Simulation summary

At the r2SCAN level, VO (space group R-3) shows a calculated smallest direct band-gap energy Eg,dir of 0.46 eV.

At the HSE06 level, SiS₂ (space group I4₁/a) shows a net spin moment of 0.00 μ_B/atom.

According to r²SCAN, quasi-harmonic to first order, PdCaO₃ (space group Cmcm) has a mean linear thermal expansion coefficient at room temperature from r2SCAN of 8.2 ppm/K, a linear thermal expansivity α averaged from 300 K to 1000 K using the r2SCAN meta-GGA of 9.8 ppm/K, a mode-averaged Grüneisen parameter at room temperature calculated with the r²SCAN functional of 1.35 and an isochoric temperature derivative of pressure at room temperature from r2SCAN of 3.78 MPa/K.

According to PBEsol, W3Ge2 (space group I4/mmm) has a volume of 15.2 Å³/atom.